When an O atom (bonded to 2 In and 2 Zn at 2.07 to 2.17 Å) in low-density amorphous structure of InGaZnO4 at 5.53 grams per cubic centimetre (defect-free, melt-quenched sample 5) is calculated with r2SCAN with semicore states (remark: such values missed their lab check; a learned potential made the glass), the C_Q(¹⁷O) is 4.30 MHz.